When a neutral V_As center in EuFe₂As₂ (europium iron arsenide) (space group I4/mmm) (25-atom cell) is calculated with r²SCAN+rVV10, the N(E) within ~0.4 eV of E_F is 1.359 states/eV per atom, the spin polarization around the Fermi energy is 33.87 %, the total spin magnetic moment of the cell is 57.38 μ_B and the highest spin moment of any atom is 6.717 μ_B.
When an In_Sn center in SnTaSe₄ (space group P2/m) (1 in 4) is calculated with rev-vdW-DF2, the N(E) within ~0.4 eV of E_F is 0.344 states/eV per atom.
We ran AM05 on a neutral V_Cu center in C15b Laves phase SnCu₄Mg (24-atom cell) and found that its N(E) within ~0.4 eV of E_F is 0.284 states/eV per atom.
We ran DFT-PBE on a neutral In vacancy (site 2 of 2) in In2Ga2As3Sb (space group R3m) (32-atom cell) and found that its N(E) within ~0.4 eV of E_F is 0.280 states/eV per atom.
We ran DFT-PBE on ScRuP (space group P-62m) and found that its N(E) within ~0.4 eV of E_F is 0.381 states/eV per atom.
When a Zn_Ni center (site 5 of 8) in ordered Ni₂Ge₀.₂₅Si₀.₇₅ (space group Pm) (1 in 16) is calculated with rev-vdW-DF2, the N(E) within ~0.4 eV of E_F is 0.422 states/eV per atom.
When Fe3Co3O8 (space group R-3m) is calculated with DFT-PBE, the N(E) within ~0.4 eV of E_F is 0.653 states/eV per atom, the spin polarization around the Fermi energy is -84.09 % and the highest spin moment of any atom is 3.524 μ_B.
When rock salt titanium nitride is calculated with PBE+U, the N(E) within ~0.4 eV of E_F is 0.386 states/eV per atom.
When a neutral Al_Ga center in Al₂GaNAs₂ (space group Imm2) (30-atom cell) is calculated with SCAN, the N(E) within ~0.4 eV of E_F is 0.026 states/eV per atom.
We ran DFT-PBEsol on a neutral Cuᵢ center in NaCl-type scandium arsenide (32-atom cell) and found that its N(E) within ~0.4 eV of E_F is 0.182 states/eV per atom.
When a neutral Vac_Se center in VSe₂ (vanadium diselenide) (space group P-3m1) (24-atom cell) is calculated with PBE+D3(BJ), the N(E) within ~0.4 eV of E_F is 0.659 states/eV per atom, the spin polarization around the Fermi energy is 2.19 %, the total spin magnetic moment of the cell is 2.117 μ_B and the highest spin moment of any atom is 0.525 μ_B.
When Mo3Ir (space group Pm-3n) is calculated with rSCAN, the N(E) within ~0.4 eV of E_F is 1.049 states/eV per atom.
We ran DFT-PBE on Ni substituting for Cu in WMoCuAl5 (space group P4/mmm) (1 in 4) (remark: doubtful) and found that its N(E) within ~0.4 eV of E_F is 0.308 states/eV per atom.
When a Cd_Ga center (site 1 of 2) in GaAg₂ (space group P-62m) (1 in 9) is calculated with DFT (LDA), the N(E) within ~0.4 eV of E_F is 0.242 states/eV per atom.
When GaScZr₅Te₂ (space group Amm2) is calculated with DFT-PBEsol, the N(E) within ~0.4 eV of E_F is 0.542 states/eV per atom and the mixing enthalpy with respect to P-62m Sc₆GaTe₂ and P-62m Zr₆GaTe₂ is -21.06 meV atom⁻¹.
We ran DFT-PBE on a B_C center in V₂CN (space group P4/mmm) (1 in 8) and found that its N(E) within ~0.4 eV of E_F is 0.674 states/eV per atom.
When an As_Se center (next to 3 Ti) in PtTiSe₄ (space group P-3m1) (25% As) is calculated with DFT (LDA), the N(E) within ~0.4 eV of E_F is 0.383 states/eV per atom.
We ran PBE+D3(BJ) on a P_Se center (site 2 of 4) in W₃NbS₄Se₄ (space group P3m1) (8.33% P) and found that its N(E) within ~0.4 eV of E_F is 0.224 states/eV per atom.
We ran DFT-PBEsol on HfTa3WC5 (space group Imm2) and found that its N(E) within ~0.4 eV of E_F is 0.326 states/eV per atom.
When a N_B center (site 3 of 3) in Ta₅B₆ (space group Cmmm) (16.7% N) is calculated with DFT-PBE, the N(E) within ~0.4 eV of E_F is 0.275 states/eV per atom.
We ran rev-vdW-DF2 on a S_N center (site 1 of 8) in ordered W₀.₅Mo₀.₅N (space group P3m1) (12.5% S) and found that its N(E) within ~0.4 eV of E_F is 0.476 states/eV per atom.
When a neutral Geᵢ center in Si₂CGe (space group Pmm2) (32-atom cell) is calculated with GFN1-xTB (tight binding) (remark: doubtful), the N(E) within ~0.4 eV of E_F is 0.152 states/eV per atom.
We ran revPBE on beta-divanadium nitride (space group P-31m) and found that its N(E) within ~0.4 eV of E_F is 0.589 states/eV per atom.
We ran RPBE on InTaScC (space group P-6m2) and found that its N(E) within ~0.4 eV of E_F is 0.371 states/eV per atom.